Crystal; Space group; Functional; Result
Sn2Mg2GeO8; C2; SevenNet-l3i5 (machine-learned potential); "shear modulus (Hill average) 51.18 GPa; Young's modulus (Hill average) 134.6 GPa; highest zone-centre vibration of the computed cell 653.1 cm⁻¹; energy of mixing from Mg2Ge3O8 and Mg2Sn3O8 in the C2/m structure 12.90 meV/atom; Poisson's ratio (Hill average) 0.315; longitudinal speed of sound in a polycrystal 6.100 km/s"
CaSc2SnO6; R3; SevenNet-0 (machine-learned potential); "shear modulus (Hill average) 60.98 GPa; Young's modulus (Hill average) 160.2 GPa; elastic constant C11 245.1 GPa; elastic constant C12 122.5 GPa; elastic constant C13 93.68 GPa; elastic constant C33 197.8 GPa"
MoZr2B6; P6/mmm; SevenNet-0 (machine-learned potential); "shear modulus (Hill average) 97.75 GPa; Young's modulus (Hill average) 259.6 GPa; elastic constant C11 419.6 GPa; elastic constant C12 194.5 GPa; elastic constant C13 188.7 GPa; elastic constant C33 308.8 GPa"
Mg2Ti4CN; P-3m1; MACE-MPA-0 (machine-learned potential); "shear modulus (Hill average) 56.64 GPa; Young's modulus (Hill average) 146.6 GPa; elastic constant C11 216.6 GPa; elastic constant C12 94.01 GPa; elastic constant C13 60.76 GPa; elastic constant C33 209.8 GPa"
Cu6RhAg3; Pm; PET-OMat-S (machine-learned potential); "shear modulus (Hill average) 41.46 GPa; Young's modulus (Hill average) 112.3 GPa; highest zone-centre vibration of the computed cell 237.3 cm⁻¹; energy of mixing from Rh2Cu3 and Ag2Cu3 in the R-3m structure 38.87 meV/atom; Poisson's ratio (Hill average) 0.354; longitudinal speed of sound in a polycrystal 4.375 km/s"
ZnTaHf; Fmmm; MACE-MPA-0 (machine-learned potential); "shear modulus (Hill average) 34.42 GPa; Young's modulus (Hill average) 95.14 GPa; Poisson's ratio (Hill average) 0.382; longitudinal speed of sound in a polycrystal 3.689 km/s; transverse speed of sound in a polycrystal 1.613 km/s; elastic Debye temperature 207.8 K"
GaNbN2; P3m1; PET-MAD-S 1.6 (machine-learned potential); "shear modulus (Hill average) 83.66 GPa; Young's modulus (Hill average) 222.0 GPa; elastic constant C11 330.5 GPa; elastic constant C12 148.1 GPa; elastic constant C13 135.1 GPa; elastic constant C33 438.4 GPa"
PdBaO3; P6_3mc; MACE-MPA-0 (machine-learned potential); "shear modulus (Hill average) 28.34 GPa; Young's modulus (Hill average) 73.76 GPa; elastic constant C11 105.1 GPa; elastic constant C12 40.29 GPa; elastic constant C13 27.94 GPa; elastic constant C33 160.2 GPa"
CuScY; P4/nmm; MACE-MPA-0 (machine-learned potential); "shear modulus (Hill average) 21.60 GPa; Young's modulus (Hill average) 58.79 GPa; elastic constant C11 84.30 GPa; elastic constant C12 61.31 GPa; elastic constant C13 59.88 GPa; elastic constant C33 104.7 GPa"
GaAuTi; F-43m; DFT-PBEsol; "shear modulus (Hill average) 49.60 GPa; Young's modulus (Hill average) 132.4 GPa; elastic constant C11 173.8 GPa; elastic constant C12 113.8 GPa; elastic constant C44 69.39 GPa"
Al4Pt2RhRu; P4mm; PET-OMat-S (machine-learned potential); "shear modulus (Hill average) 79.91 GPa; Young's modulus (Hill average) 210.1 GPa; elastic constant C11 259.6 GPa; elastic constant C12 174.4 GPa; elastic constant C13 126.2 GPa; elastic constant C33 329.5 GPa"
TaMoCo2; Cmmm; PET-OMAD-S (machine-learned potential); "shear modulus (Hill average) 82.42 GPa; Young's modulus (Hill average) 222.4 GPa; Poisson's ratio (Hill average) 0.349; longitudinal speed of sound in a polycrystal 5.329 km/s; transverse speed of sound in a polycrystal 2.564 km/s; elastic Debye temperature 364.3 K"